Formula, Space group, System, Functional, Remark, Result
CsBaBi, "P4/nmm, #129", pressure: 3 GPa, GLLB-SC, -, hole effective mass (harmonic mean over directions) 0.749 mₑ
Ba3MgTa2Se9, "P-3m1, #164", -, r2SCAN, doubtful: the gap is so narrow that the bands may be inverted, hole effective mass (harmonic mean over directions) 0.472 mₑ
sodium lanthanum titanate (NaLaTi2O6), "P4/mmm, #123", +1% equibiaxial strain in (100), r2SCAN, doubtful, hole effective mass (harmonic mean over directions) 1.224 mₑ
La2Ti2O7, C2/m, -, r2SCAN, doubtful, hole effective mass (harmonic mean over directions) 1.609 mₑ
C4H12Br4FeAs, F-43m, +4.5% shear strain between [001] and [110], rVV10, -, hole effective mass (harmonic mean over directions) 1.032 mₑ; max. atomic spin moment ms 3.671 Bohr magnetons; elastic strain energy 0.525 meV/atom; shear stress τ 0.249 GPa
diindium trioxide (In2O3), "Cmc2_1, #36", +1.5% equibiaxial strain in (001), HSE06, doubtful, hole effective mass (harmonic mean over directions) 2.843 mₑ
MgHgCd2Te4, "R3m, #160", -, r2SCAN, -, hole effective mass (harmonic mean over directions) 0.179 mₑ
Rb2ZnSnTe4, "I-42m, #121", "uniaxial strain ∥ [001]: -1.5%, transverse dimensions constant", LDA, -, hole effective mass (harmonic mean over directions) 0.672 mₑ
La2Hf2O7, P21, on the lattice of La2Ti2O7, PBEsol, doubtful: two programs disagree under PBEsol, hole effective mass (harmonic mean over directions) 2.328 mₑ
LaYbSe2S, "Cmc2_1, #36", -, r2SCAN, 4f levels left out, hole effective mass (harmonic mean over directions) 0.549 mₑ
C38H22, "P2_1/c, #14", -, r2SCAN, -, hole effective mass (harmonic mean over directions) 3.010 mₑ
Al8C2S7O, "Cm, #8", "under biaxial strain of +1.5% in the (010) plane, other dimensions fixed", r2SCAN, doubtful, hole effective mass (harmonic mean over directions) 1.173 mₑ
Be3CdHg3S7, "R3m, #160", "uniaxial strain ∥ [0001]: +1%, transverse dimensions constant", PBEsol, doubtful: the gap is so narrow that the bands may be inverted, hole effective mass (harmonic mean over directions) 0.180 mₑ
Y6IrO12, R-3, -, r2SCAN, -, hole effective mass (harmonic mean over directions) 2.912 mₑ; max. atomic spin moment ms 1.671 Bohr magnetons
BaAl2TiO6, "P4/mmm, #123", cell parameters taken from BaAl2HfO6, LAK, -, hole effective mass (harmonic mean over directions) 2.022 mₑ
Rb3ClBr2, "P-3m1, #164", -, r2SCAN-L, -, hole effective mass (harmonic mean over directions) 2.022 mₑ